Simulation summary

Compound & Symmetry & Case & Functional & Remark & Result \\
\hline
2×1-reconstructed Si(100) slab with both atoms of every dimer singly H-terminated & - & Cu atom (in C5H7CuO2; bonded to 2 O, and to 2 Si of the surface) of the adsorbed product of the step Si-H* + Cu(acac)2 → Si-Cu(acac)* + Hacac, surface concentration Γ = 0.85 nm⁻² & r2SCAN ΔSCF on r2SCAN+rVV10 geometries & not checked against measurements; the product may have lower forms; less sure for a transition metal in a compound & core-level Cu 2p3/2 binding-energy shift (relative to Cu bonded to 2 O and 2 C in gaseous Cu(hfac)(vtms)) -2.23 eV; initial-state part of the Cu 2p3/2 shift (relative to Cu bonded to 2 O and 2 C in gaseous Cu(hfac)(vtms)) 0.03 eV; final-state (screening) part of the Cu 2p3/2 shift (relative to Cu bonded to 2 O and 2 C in gaseous Cu(hfac)(vtms)) -2.26 eV \\
one Zn adatom at the triangular-microfaceted B step of the Cu(111) surface & - & - & RPBE & - & total-energy difference, adatom at the base of the step minus adatom on the terrace -0.419 eV \\
polar orthorhombic (Pca21) ZrO2 with Al on 12.5% of the cation sites and compensating vacancies on 3.12% of the O sites, with the dopants filling adjacent cation planes in turn, normal to the polar phase's b axis & - & stress-free, Zr28Al4O62 cell, uniform polarization reversal with oxygen crossing the cation planes, through Pbcm & HSE06 on r2SCAN+rVV10 geometries & not checked against measurements; the polar phase is strongly distorted; includes an atom's hop to another site & energy barrier for polarization reversal 184.8 meV per formula unit \\
Si$_{2}$CN$_{4}$ & Aea2, no. 41 & C-site Ga & r2SCAN with HSE06 band edges + a polaron self-interaction correction & this method missed its lab check on levels & ZPL position for electron capture by a center of charge 0 3.62 eV; reorganization energy for electron capture by the q = 0 defect 0.76 eV; avg. phonon energy (e⁻ capture at q = 0) 80 meV; lower-bound Huang-Rhys factor for capture of an electron by the defect with charge 0 9.5; classical ΔE$_{b}$ for nonradiative electron capture at charge 0 2.71 eV; PL FWHM (300 K, electron capture, initial charge 0) 0.61 eV \\
amorphous GaZnO_x (Ga/Zn = 1/2) & - & Zn atom (bonded to 4 O at 1.91 to 2.14 Å), quenched sample no. 5, free of defects & DFT (r2SCAN) & such values missed their lab check; a learned potential made the glass & nuclear quadrupole coupling constant C_Q of ⁶⁷Zn 24.8 MHz; EFG asymmetry parameter η 0.83 \\
Hf$_{0.5}$Zr$_{0.5}$O$_{2}$ in the monoclinic P21/c phase, Y substituting on 3.12% of cation sites and F on 1.56% of anion sites & - & fully relaxed, single Zr$_{16}$Hf$_{15}$YO$_{63}$F SQS & r2SCAN+rVV10 & - & mean static relative permittivity at constant strain 18.3; smallest principal value of ε$_{r}$^S (static) 15.1; intermediate principal low-frequency dielectric constant at constant strain, ionic plus electronic 19.3; maximum principal value of the clamped static dielectric tensor (constant strain) 20.7 \\
V_O with added S near the a-La$_{2}$O$_{3}$/a-SiO$_{2}$ interface & - & 1.8 Å deep in a-La$_{2}$O$_{3}$, measured from interface 1 & DFT (r2SCAN) & one site in one model; the defect moves or rebonds away from this site; a lower structure may be missing; the passivant doesn't stay bonded at the defect; includes a wider rearrangement of the stack; an unsure charge correction; its depth differs with its charge; not checked against measurements & E$_{b}$(S) at E$_{F}$ = E$_{V}$ of a-La$_{2}$O$_{3}$ (vs. free S atom, E$_{b}$ > 0 means bound) 10.44 eV \\
gaseous FeCl(CO) & - & name: carbonylchloroiron & binary-encounter-Bethe (BEB) theory on G0W0 levels//ωB97X-D3(BJ) & not checked against measurements & 70 eV total electron ionisation (EI) cross-section 10.0 Å²; 100 eV total electron ionisation (EI) cross-section 10.1 Å²; 200 eV total electron ionisation (EI) cross-section 8.72 Å²; 500 eV total electron ionisation (EI) cross-section 5.54 Å²; 1000 eV total electron ionisation (EI) cross-section 3.48 Å² \\